Within DFT (PBEsol), the (100) facet of orthorhombic Li2GeO3 (Cmc21) (14.5 Å thin film) is found to have an electron affinity of 2.31 eV.
Within DFT (LDA), the (100) facet of θ-Al2O3 (C2/m) (11.6 Å thin film) is found to have an electron affinity of 3.11 eV. In experiments on Al2O3 (phase not stated), the electron affinity is 1.35 eV.
A free-standing 2D crystal of InSbSe2Te was studied in DFT (PBEsol) (remark: doubtful), where its electron affinity equals 4.76 eV.
A sheet of GeSb2SeTe3 (R3m) (2 layers) was studied in hybrid DFT (HSE06) (remark: doubtful), where its electron affinity equals 5.22 eV.
Within HSE06@PBE, a (11-20) thin film of SrBaO2 (~8 Å slab cut parallel to {110} of the cubic parent structure, with Ca occupying the outermost Ba sites) is found to have an electron affinity of 1.30 eV.
A free-standing 2D crystal of Ge4H was studied in DFT (PBE), where its electron affinity equals 4.23 eV.
Within DFT (PBE), the (11-20) facet of rhombohedral Al4InP2As3 (R3m) (8.0 Å thin film) is found to have an electron affinity of 4.26 eV.
The (010) facet of monoclinic GeSi2N4 (P21/m) (7.4 Å thin film) was studied in DFT (LDA), where its electron affinity equals 5.26 eV.
The (110) facet of zincblende CdTe (6.9 Å thin film) was studied in DFT (PBEsol), where its electron affinity equals 3.74 eV. Experiment gives CdTe (F-43m) an electron affinity of 4.28 eV (p-type).
Within RPBE, the (11-20) facet of wurtzite BN (12.8 Å thin film) is found to have an electron affinity of 2.56 eV. Experimentally, BN (cubic, F-43m) has an electron affinity of -0.3 eV.
Within rVV10, a free-standing 2D crystal of monoclinic Sn2GeZnO4 (Pm) (layer number N = 1) (remark: doubtful) is found to have an electron affinity of 2.64 eV.
Within PBE0@PBE, a free-standing 2D crystal of trigonal GaInSe2 (P-3m1) (number of layers: 4) is found to have an electron affinity of 4.21 eV.